DFT results

Formula; Symmetry; Theory; Result
CdCu2Nd2; #127; r²SCAN; "interband ε2 at 3 eV 12; interband ε2 at 5 eV 6.0"
La2Ga2Al; P4/mbm; r²SCAN; "interband ε2 at 0.5 eV 35; interband ε2 at 0.75 eV 38; interband ε2 at 1 eV 40; interband ε2 at 1.25 eV 35; interband ε2 at 1.5 eV 31; interband ε2 at 2 eV 27"
Ca2YGaO; P4/mmm; r²SCAN; "interband ε2 at 3 eV 7.8; interband ε2 at 5 eV 6.3"
In4IrRhBa2; #38; r²SCAN; "interband ε2 at 0.5 eV 45; interband ε2 at 0.75 eV 38; interband ε2 at 1 eV 30; interband ε2 at 1.25 eV 24; interband ε2 at 1.5 eV 20; interband ε2 at 2 eV 13"
RhIr3; Pm-3m; r²SCAN; "interband ε2 at 3 eV 17; interband ε2 at 5 eV 4.9"
Ba2Pt9Al16; Immm; r²SCAN; "interband ε2 at 0.5 eV 70; interband ε2 at 0.75 eV 44; interband ε2 at 1 eV 34; interband ε2 at 1.25 eV 25; interband ε2 at 1.5 eV 21; interband ε2 at 2 eV 11"
CuYP; #187; r²SCAN; "interband ε2 at 3 eV 10; interband ε2 at 5 eV 9.5"
PrAs; #123; r2SCAN+rVV10; "interband ε2 at 3 eV 15; interband ε2 at 5 eV 8.4"
Zr2Pd9Te; P4/mmm; r²SCAN; "interband ε2 at 3 eV 16; interband ε2 at 5 eV 8.9"
RhPt3Sb4; P2/m; r²SCAN; "interband ε2 at 0.5 eV 71; interband ε2 at 0.75 eV 45; interband ε2 at 1 eV 33; interband ε2 at 1.25 eV 31; interband ε2 at 1.5 eV 27; interband ε2 at 2 eV 16"
In6TlNa2; #166; r²SCAN; "interband ε2 at 0.5 eV 93; interband ε2 at 0.75 eV 66; interband ε2 at 1 eV 69; interband ε2 at 1.25 eV 51; interband ε2 at 1.5 eV 47; interband ε2 at 2 eV 19"
PdRuY2; #225; r²SCAN; "interband ε2 at 0.5 eV 69; interband ε2 at 0.75 eV 47; interband ε2 at 1 eV 38; interband ε2 at 1.25 eV 31; interband ε2 at 1.5 eV 21; interband ε2 at 2 eV 12"
Ir2Zn5; C2/c; r²SCAN; "interband ε2 at 3 eV 11; interband ε2 at 5 eV 11"
YNiSb2; P4/nmm; r²SCAN; "interband ε2 at 0.5 eV 96; interband ε2 at 0.75 eV 51; interband ε2 at 1 eV 30; interband ε2 at 1.25 eV 23; interband ε2 at 1.5 eV 13; interband ε2 at 2 eV 9.3"
InZn5Cu6; #65; r²SCAN; "interband ε2 at 3 eV 15; interband ε2 at 5 eV 5.0"
MgCaSb2; #62; r2SCAN+rVV10; "interband ε2 at 0.5 eV 20; interband ε2 at 0.75 eV 21; interband ε2 at 1 eV 17; interband ε2 at 1.25 eV 16; interband ε2 at 1.5 eV 19; interband ε2 at 2 eV 8.3"